With r2SCAN, we obtain for a neutral O-site vacancy (VO) in tetragonal K4OBr2 [I4/mmm] (35 atoms per supercell, pure elements as reference) a formation energy of 5.0 eV. With r2SCAN, we obtain for a neutral Li interstitial in CsMnCrF6 [P312] (27-atom cell, from the pure elements) a formation energy of -1.2 eV. With HSE06, we obtain for a neutral F interstitial (F_{i}) in ferroelectric lithium metaniobate [R3c] (40 atoms per supercell, pure elements as reference) (remark: doubtful: it includes the strain energy of another functional's geometry) a formation energy of 0.6 eV. Calculations on a neutral Sn-on-Pd antisite defect (SnPd) (11-fold site) in tetragonal Pd5SnSe [P4/mmm] (28 atoms per supercell, pure elements as reference) with r2SCAN yield a formation energy of 1.1 eV. With r2SCAN, we obtain for a neutral C vacancy in Mo2C [Pnnm] (24-atom cell, Mo-rich) a formation energy of 0.7 eV. With r2SCAN, we obtain for a neutral Au interstitial (Au_{i}) in orthorhombic Au8Ag3Ga2 [Cmmm] (26 atoms per supercell, pure elements as reference) a formation energy of -0.3 eV. With HSE06, we obtain for a neutral Ir interstitial (Ir_{i}) in orthorhombic SrIrIn2Ga2 [Pmma] (24 atoms per supercell, pure elements as reference) (remark: doubtful: it includes the strain energy of another functional's geometry) a formation energy of 0.3 eV. With HSE06, we obtain for a neutral F-site vacancy (VF) in hexagonal NaAgF2 [P63/mmc] (32 atoms per supercell, pure elements as reference) (remark: doubtful: it includes the strain energy of another functional's geometry) a formation energy of 4.3 eV.